[r²SCAN] Sm₃Ru₂GaGe₂ (#63) (remark: 4f moments left out): magnetic moment = 0.00 μB per atom
[r2SCAN+U+rVV10] Cu4WO5 (I4): magnetic moment = 0.00 μB per atom
[r²SCAN] ScRh₃Ge₂ (#194): magnetic moment = 0.00 μB per atom
[r²SCAN] Fe2P-type Mn₂P (#189) (remark: the magnetic order is undecided): magnetic moment = 1.37 μB per atom
[r²SCAN] CaLuSi₂ (#59): magnetic moment = 0.00 μB per atom
[r²SCAN] Y₆In₃O₂ (#139): magnetic moment = 0.00 μB per atom
[r²SCAN] Mn₂Fe₆AuN₉ (#166): magnetic moment = 0.00 μB per atom
[r2SCANh] In15IrMo8O48 (Cmm2): magnetic moment = 0.00 μB per atom
[r²SCAN] KSrCaNF₂ (#164): magnetic moment = 0.00 μB per atom
[r²SCAN] YZr₂VO₈ (#82): magnetic moment = 0.00 μB per atom
[r²SCAN] Pt₂Nb₄N₃ (#166): magnetic moment = 0.00 μB per atom
[HSE] Cu2SiO3 (P63/mmc): magnetic moment = 0.00 μB per atom
[r²SCAN] Li₁₀Ba₂Cu₁₉ (#187): magnetic moment = 0.00 μB per atom
[r²SCAN] LiMgBN₂ (#119): magnetic moment = 0.00 μB per atom
[r²SCAN] Mo6Se7 (P1): magnetic moment = 0.00 μB per atom
[r²SCAN] Ta₄VW₂Sn₂ (#139): magnetic moment = 0.00 μB per atom
[r2SCAN+rVV10] NbMoTcS6 (P63/m): magnetic moment = 0.00 μB per atom
[r²SCAN] Ru5Al8 (I4/mmm): magnetic moment = 0.00 μB per atom
[r²SCAN] half-Heusler HfRuSb: magnetic moment = 0.00 μB per atom
[r²SCAN] LaIrO₅ (#2) (remark: the magnetic order is undecided): magnetic moment = 0.00 μB per atom
[r²SCAN] PbHg3S4 (I-42m): magnetic moment = 0.00 μB per atom
[HSE] La₆WO₁₂ (#148): magnetic moment = 0.00 μB per atom
[r²SCAN] Sc2Zr2GeSi2Se (Cmcm): magnetic moment = 0.00 μB per atom
[r2SCAN+rVV10] Li₃Al₂H₉ (#176): magnetic moment = 0.00 μB per atom
[PBE0] LiInS₂ (#33): magnetic moment = 0.00 μB per atom
[r2SCAN+U] La₄V₃SiO₁₆ (#5) (remark: the magnetic order is undecided): magnetic moment = 0.04 μB per atom
[r2SCAN+rVV10] Ba₁₁Bi₄Te₅ (#9): magnetic moment = 0.00 μB per atom
[r²SCAN] Co₃SeS₅ (#4): magnetic moment = 0.33 μB per atom
[r2SCAN+rVV10] RbZr₂OTeSe (#123): magnetic moment = 0.00 μB per atom
[r²SCAN] Ni8Zn3Ga3Sn10 (P2): magnetic moment = 0.00 μB per atom
[r2SCAN+rVV10] PaS₂ (#164) (remark: the magnetic order is undecided): magnetic moment = 0.33 μB per atom
[r²SCAN] Co₄Pt₃ (#65): magnetic moment = 1.29 μB per atom